- W5Ag3 in Immm: HSE06 computed E_g 0.00 eV
- La2Rh3AuSb4 in P-4m2: vdW-DF2 average DOS within approximately ±0.4 eV of the Fermi level 0.516 states/eV per atom
- TiP2O6F2 in P-3m1: HISS computed E_g 4.97 eV
- ordered YIn0.2Al0.8(110) slab in P4/mmm, 10.1-Å-thick slab: LDA work function φ 3.60 eV
- La2PtPdP2 in P-6m2, neutral H in an interstitial position, 24-atom supercell, referenced to the pure elements: r2SCAN E_f 0.16 eV
- Ti3In3Al2, (10-10)-oriented film, ~13 Å thick, indexed on the ordered crystal's axes, outermost Al replaced by Rh: r2SCAN work function φ 4.22 eV
- BaNi2Si in P63/mmc, neutral Si-site vacancy, simulation box of 32 atoms: PBEsol average DOS within approximately ±0.4 eV of the Fermi level 0.701 states/eV per atom
- Ti6C2O(001) slab in P42/mnm, 4.6-Å-thick slab: MACE-MPA-0 (machine-learned potential) γ_surf 2.77 J m⁻²
- AgMnTiS4 in Imma, Pt substituting for Ag, 1 in 4: HSE06 (remark: doubtful: it includes the strain energy of another functional's geometry) ΔE_sub 0.85 eV
- Hf4ZrSe8Te2 in Cm, two-dimensional crystal, number of layers: 1: rVV10 computed E_g 0.00 eV
- PtAu3Pd2Cu6 in I4mm: EAM (force field) (remark: doubtful: it relaxed to a cell whose proportions differ from the given one's by over 8%) bulk modulus B_0 142 GPa
- L12 TaIr3 in Pm-3m, Fe at the Ir position, sublattice concentration 1/24: HSE06 (remark: doubtful: it includes the strain energy of another functional's geometry) ΔE_sub 2.38 eV
- RbLaS2(11-20) slab in R-3m, 6.4-Å-thick slab: HSE06 computed minimum direct band gap 2.837 eV
- Mn2Rh6B(111) slab in Fm-3m, 13.4-Å-thick slab: HSE06 (remark: doubtful: it includes the strain energy of another functional's geometry) γ_surf 1.86 J m⁻²
- Pt2Ag(11-20) slab in P-3m1, 12.4-Å-thick slab: r2SCAN work function φ 4.86 eV
- Ta3Nb2Fe in Cmmm, neutral Ta-site vacancy (next to 4 Fe, 4 Nb and 6 Ta), simulation box of 24 atoms: r2SCAN mean radial shift ⟨Δr⟩ of the defect's first neighbours (negative if inward) -0.019 Å, largest displacement of a host atom 0.095 Å
- CaH2PbO2Br2 in Cm, I at the Br position (site 2 of 2), sublattice concentration 1/8: PET-OMat-S (machine-learned potential) ΔE_sub 0.64 eV
- TeSe2, Ta at the Te position in a sheet, sublattice concentration 1/16: SevenNet-l3i5 (machine-learned potential) ΔE_sub -2.88 eV
- La2Pd2Te(100) slab in P4/mbm, 11.7-Å-thick slab: PBEsol γ_surf 1.11 J m⁻²
- Cd2ZnSe3(10-10) slab in P31m, 18.8-Å-thick slab: PET-OMAD-S (machine-learned potential) γ_surf 0.29 J m⁻²
- La4Al2O in I4/mmm: r2SCAN average DOS within approximately ±0.4 eV of the Fermi level 0.826 states/eV per atom, Hill-averaged shear modulus G_H 22.63 GPa, Young's modulus (Voigt–Reuss–Hill average) 59.60 GPa, elastic constant C11 111.5 GPa, elastic constant C12 36.41 GPa, elastic constant C13 35.44 GPa
- NiCu2Si in I-4m2: MACE-MPA-0 (machine-learned potential) lowest Γ-point phonon frequency excluding acoustic modes (imaginary reported as negative) 143.0 cm⁻¹
- Rb2ZrCl4Br2 in C2/m: HSEsol (remark: doubtful) CBM effective mass 2.10 m₀
- InGaAl8N10 in P4/m: RPA@r²SCAN ΔE_f -1.07 eV per atom
- CrFe2GaC in P4/mmm, neutral Ga antisite on the Fe site, simulation box of 30 atoms: BEEF-vdW average DOS within approximately ±0.4 eV of the Fermi level 0.844 states/eV per atom, electron spin polarization in an energy window around E_F -31.57 %, total spin moment per cell 25.27 Bohr magnetons, maximum site-projected spin moment 1.805 Bohr magnetons
- D024 ZrPd3: r2SCAN a 5.648 Å, unit-cell parameter c 9.287 Å, mass per unit volume 10.62 g/cc, mean NN distance 2.806 Å, minimum nearest-neighbour distance 2.775 Å [experiment: a = 5.623, c = 9.254 Å (TiNi3 type)]
- PdAu2(11-20) slab in R-3m, 7.1-Å-thick slab: r2SCAN computed E_g 0.00 eV
- Y5Sc3As8 in R-3m, neutral Y antisite on the Sc site, simulation box of 32 atoms: r2SCAN mean radial shift ⟨Δr⟩ of the defect's first neighbours (negative if inward) 0.069 Å, largest displacement of a host atom 0.070 Å
- Pd8Si2S in P-1, neutral Pd antisite on the Si site, 33-atom supercell, referenced to the pure elements: r²SCAN+D3(BJ) (remark: doubtful: it includes the strain energy of another functional's geometry) E_f 2.91 eV
- Li2MgZnN2(11-20) slab in R3m, 5.2-Å-thick slab: HSE06 computed minimum direct band gap 1.711 eV
- Nb2B3 in Cmcm, Ni at the Nb position (12-fold site), 25% Ni-doped: mBEEF average DOS within approximately ±0.4 eV of the Fermi level 0.348 states/eV per atom
- BaGa2Al4(110) slab in Cmmm, 8.6-Å-thick slab: r²SCAN+D3(BJ) (remark: doubtful: it includes the strain energy of another functional's geometry) γ_surf 0.83 J m⁻²